[GGA-PBE] Mo2W2SSe7 in P3m1, neutral S antisite on the W site (next to 3 S and 3 Se), 36-atom supercell, elemental reference states (remark: doubtful: it includes the strain energy of another functional's geometry): E_form = 4.91 eV